r2SCAN predicts that oxygen vacancy point defect in non-crystalline Ga2O3 (model 1 (180 atoms/cell)) (remark: a learned potential made the glass; not checked against measurements; the RPA puts such levels lower in energy) has a CTL (+2/0) depth from the CBM, most stable site at each charge of 0.10 eV.
r2SCAN gives one N atom replacing one O atom in a-InGaZnO4 at a reduced density of 4.75 g/cm³ (average over sites) (remark: a learned potential made the glass; not checked against measurements, and a related check on crystals missed; the RPA puts such levels lower in energy) an E_CBM - E(+/−) of 0.79 eV.
r²SCAN+rVV10+SOC predicts that substrate-free 1L h-BN with one adsorbed Sc atom (remark: the electrons may not be bound; the conduction band edge is a weakly bound state; such values missed their lab check) has an E_CBM - E(0/−) of 0.29 eV.
r2SCAN gives amorphous indium gallium zinc oxide (In:Ga:Zn = 2:1:1 in atomic ratio) with interstitial oxygen (at a site where it rests at charge 0 as a peroxide ion, with O bonded to In at 2.25 Å, In at 2.30 Å, In at 2.63 Å, and O bonded to In at 2.18 Å, In at 2.29 Å, In at 2.30 Å) (remark: a learned potential made the glass; not checked against measurements, and a related check on crystals missed; a single hole may be bound too weakly; one site in one model; includes a lasting rearrangement of the glass) an E_CBM - E(0/−) of 0.68 eV, an E_CBM - E(−/2−) of 1.00 eV, an E(0/−) - E_VBM of 0.50 eV and an E(−/2−) - E_VBM of 0.18 eV.